DFT results

Within DFT (LDA), Sc2TeSe [P4/mmm] is found to have a C13 of 20.89 GPa, a C33 of 215.8 GPa, a C44 of 18.15 GPa, a ν (Hill average) of 0.304, a longitudinal acoustic velocity (polycrystalline average) of 4.877 km s⁻¹ and an aggregate shear-wave velocity VS of 2.587 km s⁻¹.